DFT results

| Formula | Case | Functional | Remark | Result |
|---|---|---|---|---|
| gas-phase reaction SiMe3(OEt) + H2O → SiMe3(OH) + EtOH | - | PBE0-D3(BJ) | not checked against measurements; the barrier from the reactants' complex may be much higher | activation enthalpy at 298 K (one step, from separated reactants) 116.9 kJ/mol; activation entropy at 298 K and 1 bar (one step, from separated reactants) -161 J/(mol K) |
| gas-phase reaction SnMe3(NEtMe) → SnMe3(NHMe) + C2H4 | - | ωB97M-V//PBE0-D3(BJ) | not checked against measurements | activation enthalpy at 298 K (one step) 250.6 kJ/mol; Gibbs energy of activation at 298 K and 1 bar (one step) 248 kJ/mol; Gibbs energy of activation at 500 K and 1 bar (one step) 248 kJ/mol; Gibbs energy of activation at 700 K and 1 bar (one step) 248 kJ/mol |
| gas-phase reaction Ti(NiPr2)4 → TiH(NiPr2)3 + iPrN=CMe2 | - | ωB97M-V//PBE0-D3(BJ) | not checked against measurements | activation enthalpy at 298 K (one step) 194.6 kJ/mol; Gibbs energy of activation at 298 K and 1 bar (one step) 191 kJ/mol; Gibbs energy of activation at 500 K and 1 bar (one step) 190 kJ/mol; Gibbs energy of activation at 700 K and 1 bar (one step) 188 kJ/mol |
| gas-phase reaction MoCpH(CO)3 + NH3 → MoH(NH2)(CO)3 + CpH | - | CCSD(T)//PBE0-D3(BJ) | not checked against measurements; the saddle lies below the separated products; the barrier from the reactants' complex may be much higher | activation enthalpy at 298 K (one step, from separated reactants) 208.1 kJ/mol |
| gas-phase reaction Ti(C5Me5)(OMe)3 + H2 → TiH(OMe)3 + C5Me5H | - | ωB97M(2)//PBE0-D3(BJ) | not checked against measurements | activation enthalpy at 298 K (one step, from separated reactants) 223.0 kJ/mol |
| gas-phase reaction BiH2(NEt2) → BiH + HNEt2 | - | ωB97M-V//PBE0-D3(BJ) in PySCF | not checked against measurements; the products need a change of spin | activation enthalpy at 298 K (one step) 135.1 kJ/mol |
| gas-phase reaction MoOCl4 + Si(OH)(CH3)(OSiH3)2 → MoO(OSi(CH3)(OSiH3)2)Cl3 + HCl | second reactant: a molecular model of a silanol beside a methyl; surface modeled: a low-k organosilicate | PBE0-D3(BJ)//ωB97X-D3(BJ) | not checked against measurements | activation enthalpy at 298 K (from separated reactants, singlet path) -7.1 kJ/mol |
| gas-phase reaction Sn(NMe2)4 + HF → SnF(NMe2)3 + HNMe2 | - | ωB97M(2)//PBE0-D3(BJ) | not checked against measurements; the reactants first form a complex; the barrier from the reactants' complex may be much higher | activation enthalpy at 298 K (one step, from separated reactants) -52.7 kJ/mol |
| gas-phase reaction B(OEt)3 + HF → BF(OEt)2 + EtOH | - | ωB97M(2)//PBE0-D3(BJ) | not checked against measurements; the barrier from the reactants' complex may be much higher | activation enthalpy at 298 K (one step, from separated reactants) 70.7 kJ/mol |
| homogeneous gas reaction in which TiF4 and Si2H6 swap ligands to yield TiHF3 and SiH3SiH2F | - | CCSD(T)//ωB97X-D3(BJ) | not checked against measurements; its basis overbinds saddles with such heavy atoms, so the barrier is probably too low | activation enthalpy at 298 K (from separated reactants, singlet path) 106.3 kJ/mol |
| gas-phase oxidative addition of SiH2Cl2 to PtCl2(CO)2 to form Pt(SiH2Cl)Cl3(CO)2 | - | ωB97M-V//ωB97X-D3(BJ) | this method missed its lab check on activation energies; part of the path wasn't followed, so the barrier may be higher | activation enthalpy at 298 K (from separated reactants, singlet path) 187.4 kJ/mol |
| gas-phase reaction Ru(MeCp)(dmpd) + NH3 → Ru(MeCp)(NH2) + Hdmpd | dmpd: 2,4-dimethylpentadienyl | ωB97M(2)//PBE0-D3(BJ) | not checked against measurements; the saddle lies below the separated products; the barrier from the reactants' complex may be much higher | activation enthalpy at 298 K (one step, from separated reactants) 104.7 kJ/mol |